rev-vdW-DF2 run on NbS2H, sheet, bilayer, 0° twist, S atop S finished: E_vac − E_CBM = 4.55 eV
mBEEF run on BSe, sheet, parallel-stacked bilayer, Se on top of B finished: E_vac − E_CBM = 3.00 eV
LDA run on HfSSe, sheet, two layers, parallel, Se over Hf (remark: doubtful) finished: E_vac − E_CBM = 5.35 eV
TM run on Po3Bi2, sheet, double layer, interlayer rotation 180°, Po over a subsurface Po site finished: E_vac − E_CBM = 4.41 eV
EV93 run on SnHgSe2, sheet, parallel-stacked bilayer, Se on top of Sn (remark: doubtful) finished: E_vac − E_CBM = 3.64 eV
rev-vdW-DF2 run on Ag2BrI, sheet, two stacked monolayers, same orientation, iodine over hollow sites (remark: doubtful) finished: E_vac − E_CBM = 5.09 eV
r2SCAN+rVV10 run on Pb2Bi2S5, sheet, bilayer, parallel stacking, S above subsurface S finished: E_vac − E_CBM = 5.20 eV
LDA run on Ga2TeSe, sheet (remark: doubtful) finished: E_vac − E_CBM = 4.12 eV
HSE06+D3 run on Ca2In2S5, sheet finished: E_vac − E_CBM = 4.27 eV
r2SCAN+D3(BJ) run on LaFI2, sheet, parallel-stacked bilayer, I on top of La finished: E_vac − E_CBM = 3.70 eV
r2SCAN+D3(BJ) run on Sb2SSe2, sheet, bilayer, 0° twist, Se atop Se finished: E_vac − E_CBM = 4.78 eV
LDA run on SiP, sheet, bilayer, one layer rotated by 180°, P at the hollow site finished: E_vac − E_CBM = 4.79 eV
HISS run on PbZnSeTe, sheet, bilayer, 180° twist, Se on top of Te (remark: doubtful) finished: E_vac − E_CBM = 4.31 eV
LDA run on PbZnSe2, sheet (remark: doubtful) finished: E_vac − E_CBM = 2.78 eV
HLE17 run on GeP, sheet, parallel-stacked bilayer, P on top of Ge finished: E_vac − E_CBM = 5.55 eV
HSE06+D3 run on MgSnSi2O6, sheet, parallel-stacked bilayer, Sn on top of Mg (remark: doubtful) finished: E_vac − E_CBM = 0.72 eV